1. YRhAl4 (Cmcm): r2SCAN Y-4d N(E_F) per eV per Y atom 0.42, Rh-4d N(E_F) per eV per Rh atom 0.23, Al-3p N(E_F) per eV per Al atom 0.19
2. CuIn2Y (#139): r2SCAN calculated energy gap 0.00 eV
3. CaF5Sb (#57): r2SCAN effective hole mass along the crystallographic c axis 3.4 m_0, hole mass along the a-axis 8.8 m_0, hole effective mass along [010] 14 m_0
4. BaSn2Bi (Cmcm): r2SCAN+rVV10 ε′(633 nm) 2.3, ε_2 at 633 nm 22
5. Pd8Ti2V (#12): r2SCAN magnetic moment per atom 0.00 μB/atom
6. STe2Y2 (#72): HSE06 calculated E_g (direct) 1.44 eV, calculated energy gap including spin-orbit interaction 0.44 eV, calculated minimum vertical band gap in the presence of SOC 1.41 eV
7. Ce5FN4 (#12): r2SCAN magnetic moment per atom 0.00 μB/atom
8. AgCuSc2Sn2 (#156): r2SCAN atomic volume 20.3 Å³ per atom
9. CsLiO3Th (#63): r2SCAN calculated energy gap 4.42 eV
10. Ba2IrZn2 (#12): r2SCAN elastic constant C44 15.3 GPa, elastic constant C55 15.8 GPa, elastic constant C66 15.3 GPa, elastic constant C15 -1.4 GPa, elastic constant C25 -2.5 GPa, elastic constant C35 -2.7 GPa
11. Au3Ca3Ga2 (#63): r2SCAN imaginary part of the interband dielectric function at 0.5 eV 80, imaginary part of the interband dielectric function at 0.75 eV 50, imaginary part of the interband dielectric function at 1 eV 40, imaginary part of the interband dielectric function at 1.25 eV 28, imaginary part of the interband dielectric function at 1.5 eV 25, imaginary part of the interband dielectric function at 2 eV 15
12. GeS3Se2Y6 (#12): r2SCAN imaginary part of the interband dielectric function at 3 eV 5.5, imaginary part of the interband dielectric function at 5 eV 4.8
13. SbOF (antimony(III) oxyfluoride) (#62): r2SCAN+rVV10 formation energy relative to the convex hull 57 meV per atom, atomisation energy per atom 4.06 eV/atom, crystal density 6.03 g/cm³, ΔH_f (incl. SOC) -1.873 eV/atom
14. ordered SrSe0.5S0.5 (#166): r2SCAN+rVV10 splitting of the top two valence bands 0.00 eV
15. C6H16Cl2N4O10 (#14): r2SCAN+rVV10 n(C 2p) per atom summed over filled states 2.6, occupied C 2p band centre relative to the VBM -5.34 eV, n(H 1s) per atom summed over filled states 0.6, occupied H 1s band centre relative to the VBM -6.23 eV, n(O 2p) per atom summed over filled states 4.7, occupied O 2p band centre relative to the VBM -3.58 eV
16. Ca2In3Sn (#25): r2SCAN D(E_F) 0.47 per eV per atom